Ba4TiIr3O12 (R-3m, rhombohedral); r²SCAN; Bader volume averaged over Ba sites 21.5 Å^3; Bader volume averaged over Ti sites 7.0 Å^3; Bader volume averaged over Ir sites 11.6 Å^3; Bader volume averaged over O sites 11.9 Å^3
C10H8Cl3NOS (P-1, triclinic); r2SCAN+rVV10; Bader volume averaged over C sites 9.4 Å^3; Bader volume averaged over H sites 6.3 Å^3; Bader volume averaged over O sites 17.2 Å^3; Bader volume averaged over N sites 10.5 Å^3; Bader volume averaged over S sites 24.7 Å^3; Bader volume averaged over Cl sites 28.5 Å^3
BaAg6As2 (P4/mmm, tetragonal); r²SCAN; Bader volume averaged over Ba sites 26.8 Å^3; Bader volume averaged over Ag sites 18.7 Å^3; Bader volume averaged over As sites 25.3 Å^3
Ba2AuBi3 (Pmm2, orthorhombic); r2SCAN+rVV10; Bader volume averaged over Ba sites 30.2 Å^3; Bader volume averaged over Au sites 33.9 Å^3; Bader volume averaged over Bi sites 40.9 Å^3
Ba3Au4Al4 (I-43m, cubic); r²SCAN; Bader volume averaged over Ba sites 27.4 Å^3; Bader volume averaged over Au sites 37.5 Å^3; Bader volume averaged over Al sites 11.0 Å^3
Mg5Au4Ge (P4/mmm, tetragonal); r²SCAN; Bader volume averaged over Mg sites 5.8 Å^3; Bader volume averaged over Au sites 29.7 Å^3; Bader volume averaged over Ge sites 30.2 Å^3
HfZrCoCu (Amm2, orthorhombic); r²SCAN; Bader volume averaged over Hf sites 15.2 Å^3; Bader volume averaged over Zr sites 14.8 Å^3; Bader volume averaged over Co sites 18.7 Å^3; Bader volume averaged over Cu sites 18.0 Å^3
ScBr3 (C2/m, monoclinic); r2SCAN+rVV10; Bader volume averaged over Sc sites 10.2 Å^3; Bader volume averaged over Br sites 36.6 Å^3
C14H18I2N2P2 (P21, monoclinic); r2SCAN+rVV10; Bader volume averaged over C sites 10.8 Å^3; Bader volume averaged over H sites 6.6 Å^3; Bader volume averaged over P sites 14.8 Å^3; Bader volume averaged over N sites 12.2 Å^3; Bader volume averaged over I sites 50.8 Å^3
ScZrPdAu (Pmm2, orthorhombic); r²SCAN; Bader volume averaged over Sc sites 10.9 Å^3; Bader volume averaged over Zr sites 15.0 Å^3; Bader volume averaged over Pd sites 23.8 Å^3; Bader volume averaged over Au sites 25.9 Å^3
C10H5ClO3 (P-1); r2SCAN+rVV10; Bader volume averaged over C sites 9.0 Å^3; Bader volume averaged over H sites 5.8 Å^3; Bader volume averaged over O sites 16.4 Å^3; Bader volume averaged over Cl sites 29.9 Å^3
BaSn3Ge (Cm, monoclinic); r²SCAN; Bader volume averaged over Ba sites 29.9 Å^3; Bader volume averaged over Sn sites 32.1 Å^3; Bader volume averaged over Ge sites 26.7 Å^3
Tl4CeY3Se8 (R-3m, rhombohedral); r2SCAN+rVV10; Bader volume averaged over Tl sites 30.8 Å^3; Bader volume averaged over Ce sites 20.9 Å^3; Bader volume averaged over Y sites 15.4 Å^3; Bader volume averaged over Se sites 34.5 Å^3
Ac3Ni2ScO9 (P-3m1, trigonal); r2SCAN+U; Bader volume averaged over Ni sites 7.2 Å^3; Bader volume averaged over Sc sites 7.6 Å^3; Bader volume averaged over Ac sites 19.9 Å^3; Bader volume averaged over O sites 11.6 Å^3
Mn5Pt6Al (Cmmm); r²SCAN; Bader volume averaged over Mn sites 10.2 Å^3; Bader volume averaged over Pt sites 20.1 Å^3; Bader volume averaged over Al sites 5.4 Å^3
ScTaAl4 (F-43m, cubic); r²SCAN; Bader volume averaged over Sc sites 11.3 Å^3; Bader volume averaged over Ta sites 22.4 Å^3; Bader volume averaged over Al sites 16.4 Å^3